Calculated properties

We ran r2SCAN meta-GGA on Mn2Pd6Cu (Fmmm) and found that its Mn-3d N(EF) per eV per Mn atom is 0.15, its Pd-4d N(EF) per eV per Pd atom is 0.39 and its Cu-3d N(EF) per eV per Cu atom is 0.12. When Au5Y4Sr (#123) is calculated with r2SCAN meta-GGA, the Sr-4d N(EF) per eV per Sr atom is 0.56, the Y-4d N(EF) per eV per Y atom is 0.68 and the Au-5d N(EF) per eV per Au atom is 0.073. When Ni2ZrHf2 (#127) is calculated with r2SCAN meta-GGA, the Hf-5d N(EF) per eV per Hf atom is 0.81, the Zr-4d N(EF) per eV per Zr atom is 1.19 and the Ni-3d N(EF) per eV per Ni atom is 0.36. We ran r2SCAN meta-GGA on Pt5Pd4Co (#123) and found that its Co-3d N(EF) per eV per Co atom is 1.22, its Pd-4d N(EF) per eV per Pd atom is 1.29 and its Pt-5d N(EF) per eV per Pt atom is 1.20. We ran r2SCAN meta-GGA on L10 InMg and found that its In-5s N(EF) per eV per In atom is 0.097 and its In-5p N(EF) per eV per In atom is 0.42. We ran r2SCAN meta-GGA on Ga2CaSrSi2 (#194) and found that its Sr-4d N(EF) per eV per Sr atom is 0.71, its Ca-3d N(EF) per eV per Ca atom is 0.49, its Ga-4s N(EF) per eV per Ga atom is 0.037, its Ga-4p N(EF) per eV per Ga atom is 0.31 and its Si-3p N(EF) per eV per Si atom is 0.19. When Ag4YLa (#65) is calculated with r2SCAN meta-GGA, the La-5d N(EF) per eV per La atom is 0.84, the La-4f N(EF) per eV per La atom is 0.087, the Y-4d N(EF) per eV per Y atom is 0.71 and the Ag-4d N(EF) per eV per Ag atom is 0.028. When BiY6P2Te3 (#12) is calculated with r2SCAN+rVV10, the Y-4d N(EF) per eV per Y atom is 0.48, the Bi-6s N(EF) per eV per Bi atom is 0.004, the Bi-6p N(EF) per eV per Bi atom is 0.085, the P-3p N(EF) per eV per P atom is 0.035, the Te-5s N(EF) per eV per Te atom is 0.002 and the Te-5p N(EF) per eV per Te atom is 0.059. When InRuTi2 (#123) is calculated with r2SCAN meta-GGA, the Ti-3d N(EF) per eV per Ti atom is 1.33, the Ru-4d N(EF) per eV per Ru atom is 0.33, the In-5s N(EF) per eV per In atom is 0.008 and the In-5p N(EF) per eV per In atom is 0.16. We ran r2SCAN meta-GGA on PdRh2RuLa8 (#10) and found that its La-5d N(EF) per eV per La atom is 1.00, its La-4f N(EF) per eV per La atom is 0.097, its Ru-4d N(EF) per eV per Ru atom is 0.18, its Rh-4d N(EF) per eV per Rh atom is 0.14 and its Pd-4d N(EF) per eV per Pd atom is 0.085. When VFeTe3 (#11) is calculated with r2SCAN+rVV10, the Fe-3d N(EF) per eV per Fe atom is 0.20, the V-3d N(EF) per eV per V atom is 0.33, the Te-5s N(EF) per eV per Te atom is 0.001 and the Te-5p N(EF) per eV per Te atom is 0.11. When SnNi4La2As3 (#115) is calculated with r2SCAN meta-GGA, the As-4p N(EF) per eV per As atom is 0.34.